Crystal & Symmetry & System & Functional & Remark & Share of the ballistic conductance (layer 7 from the top, Si) [%] \\
\hline
cubic OsSi (osmium silicide) & Pm$\bar{3}$m & self-supporting film (orientation (100), thickness 1.91 nm), 13 atomic layers, Si-terminated on both sides, T = 300 K, transport along [010], projected onto atomic spheres & r²SCAN & magnetic here, unlike the bulk, perhaps spuriously; functionals differ widely on its moments; another spin state competes & 2.2 \\